{"compound": "In2AlGaO6", "space_group": "R3", "method": "PBEsol", "theoretical E_gap [eV]": 2.04}
{"compound": "W2S3Se", "space_group": "Pm", "system": "sheet, 2 layers", "method": "LDA", "theoretical E_gap [eV]": 1.35}